pyrite-type SiN₂, (001) in-plane biaxial strain of -2.4% | optB86b-vdW | hole mass (harmonic mean over directions): 0.732 m_e
Fe₂Si (diiron silicide) (P3̄m1) | RPA@PBEsol (remark: doubtful: it includes the strain energy of another functional's geometry) | formation energy: -0.25 eV per atom; vs observed: Fe2Si (phase not stated): formation enthalpy -77.9 kJ/mol
FePt₄Zn (P4/mmm), (001) in-plane biaxial strain of -3% | AM05 | magnetic moment: 0.58 μB per atom
CaWO₄ (calcium tungsten oxide) (I4₁/a), -1.5% uniaxial strain parallel to [001] | DFT (PBEsol) | energy relative to the unstrained cell: 1.283 meV/atom | uniaxial stress, positive in tension: -1.734 GPa